Relaxed structures from a DFT study of the recoil ejection of F from the surface of initially bare Mo(100), then modified (added F: 7.6 per nm²)

They can include metastable forms, forms that only their symmetry keeps from distorting, and reference structures, such as a clean host or a free molecule. Many lattices were held, and may come from another functional. Learned potentials proposed many of the starting structures, and made any amorphous part.

A slab (6 F and 56 Mo atoms), relaxed in r2SCAN with the first 16 atoms held:
62
Lattice="8.8926 0 0 0 8.8926 0 0 0 24.9" pbc="T T F"
Mo 2.223 0 2
Mo 6.67 0 2
Mo 0 2.223 2
Mo 4.446 2.223 2
Mo 2.223 4.446 2
Mo 6.67 4.446 2
Mo 0 6.67 2
Mo 4.446 6.67 2
Mo 0 0 3.572
Mo 4.446 0 3.572
Mo 2.223 2.223 3.572
Mo 6.67 2.223 3.572
Mo 0 4.446 3.572
Mo 4.446 4.446 3.572
Mo 2.223 6.67 3.572
Mo 6.67 6.67 3.572
Mo 6.671 0.003 5.11
Mo 4.447 2.224 5.12
Mo 8.891 2.22 5.11
Mo 2.223 4.445 5.12
Mo 6.671 4.449 5.11
Mo 4.447 6.671 5.12
Mo 8.891 6.666 5.11
Mo 2.223 8.891 5.12
Mo 4.447 0.003 6.704
Mo 2.223 2.22 6.705
Mo 6.673 2.228 6.721
Mo 4.447 4.45 6.704
Mo 8.889 4.441 6.721
Mo 2.223 6.666 6.704
Mo 6.673 6.674 6.721
Mo 8.889 8.888 6.721
Mo 6.668 0.015 8.233
Mo 0.001 2.208 8.232
Mo 4.453 2.24 8.246
Mo 2.216 4.429 8.246
Mo 6.668 4.461 8.232
Mo 0.001 6.654 8.232
Mo 4.453 6.686 8.246
Mo 2.216 8.876 8.246
Mo 4.451 0.025 9.831
Mo 2.218 2.199 9.83
Mo 4.451 4.471 9.831
Mo 2.218 6.645 9.83
Mo 6.68 2.271 9.865
Mo 8.881 4.399 9.865
Mo 6.68 6.717 9.865
Mo 8.881 8.845 9.865
Mo 6.511 0.368 11.314
Mo 0.158 1.856 11.313
Mo 6.51 4.814 11.314
Mo 0.158 6.302 11.313
Mo 4.305 2.259 11.39
Mo 2.364 4.411 11.389
Mo 4.305 6.705 11.39
Mo 2.364 8.857 11.389
F 1.236 1.067 12.895
F 5.436 1.159 12.897
F 3.334 3.335 12.909
F 1.237 5.513 12.895
F 5.435 5.605 12.897
F 3.335 7.782 12.909
